## ReIrB in No. 186
r2SCAN results
shear modulus μ: 184 GPa
Young's modulus (Y): 471 GPa

## LiAgSc2S4 in No. 74
r2SCAN results
shear modulus μ: 33 GPa
Young's modulus (Y): 86 GPa

## InPb2Bi in No. 123
r2SCAN+rVV10 results
shear modulus μ: 9 GPa
Young's modulus (Y): 26 GPa

## Mn3Fe5O12 in No. 148
r2SCAN+U results
shear modulus μ: 81 GPa
Young's modulus (Y): 211 GPa

## BaPbHf2(BO3)4 in No. 155
r2SCAN results
shear modulus μ: 40 GPa
Young's modulus (Y): 106 GPa

## Ti3V2O9 in No. 15
r2SCAN+U results
shear modulus μ: 100 GPa
Young's modulus (Y): 260 GPa

## half-Heusler LiMgSb in F-43m
r2SCAN+rVV10 results
shear modulus μ: 30 GPa
Young's modulus (Y): 72 GPa

## Na3CaFe2(PO4)3 in No. 15
r2SCAN+U results
shear modulus μ: 45 GPa
Young's modulus (Y): 116 GPa

## FeCo2Si6 in Cmcm
r2SCAN results
shear modulus μ: 89 GPa
Young's modulus (Y): 229 GPa

## BeSi2O5 in No. 62
r2SCAN results
shear modulus μ: 130 GPa
Young's modulus (Y): 321 GPa

## Zr4BeSiB6 in No. 25
r2SCAN results
shear modulus μ: 190 GPa
Young's modulus (Y): 437 GPa

## Li3CdGeP3 in Cc
r2SCAN results
shear modulus μ: 35 GPa
Young's modulus (Y): 85 GPa

## CoNi2Si6 in Cmcm
PBEsol results
shear modulus μ: 83 GPa
Young's modulus (Y): 215 GPa

## Mg3Zr8N11 in R-3m
r2SCAN results
shear modulus μ: 142 GPa
Young's modulus (Y): 350 GPa

## Zr4O5N in No. 111
r2SCAN results
shear modulus μ: 125 GPa
Young's modulus (Y): 321 GPa

## CsAgIn2Te4 in P3121
r2SCAN+rVV10 results
shear modulus μ: 13 GPa
Young's modulus (Y): 32 GPa